Simulation summary

At the r2SCAN+rVV10 level, a neutral vacancy on the Zn sublattice (V_Zn) in BeZnS2 (I-42d, No. 122) (32-site supercell) shows a total magnetic moment per cell of 1.999 μB and a maximum site-projected spin moment of 0.303 μB.
According to DFT (LDA), a neutral Se vacancy (site 2 of 5) in Pb2Cd6Se5Te3 (P1) (32-atom cell) has a theoretical maximum gap around the Fermi energy of 1.016 eV and a theoretical E_LUMO − E_HOMO of 1.016 eV.
According to DFT-HSE06, a neutral P interstitial (P_i) in BaPt2P2 (I4/mmm, No. 139) (25-atom supercell, referenced to the pure elements) (remark: doubtful: it includes the strain energy of another functional's geometry) has a formation energy of 1.65 eV.
According to DFT-PBEsol, a (11-20) slab of KCdSbCl6 (P312, No. 149) (slab thickness = 3.4 Å) has a surface energy per unit area of 0.20 J/m2.
According to PBEsol+DMFT, a (100) slab of Nb2WMo6 (C2/m, No. 12) (slab thickness = 12.1 Å) has a largest long-lived d-shell local moment in the paramagnetic state of 0.142 μB, a maximum equal-time d-shell moment of 1.812 μB and a mass enhancement m*/m of 1.106.
According to HSE06+D3, a sheet of BiSeBr (P3m1, No. 156) (2L) has an average nearest-neighbor distance ⟨d_NN⟩ of 2.906 angstrom, a height difference Δz between the highest and lowest atoms of 9.979 angstrom and an average layer spacing d_avg of 6.559 angstrom.
At the DFT-r2SCAN level, a (100) slab of SrCu2Si2 (I4/mmm, No. 139) (slab thickness = 6.2 Å) shows a vacuum work function of 3.86 eV.
At the DFT-HSE06 level, the (11-20) surface of Y2ScN3 (P-3m1) (6.7 Å film) shows an E_vac − E_VBM of 3.47 eV.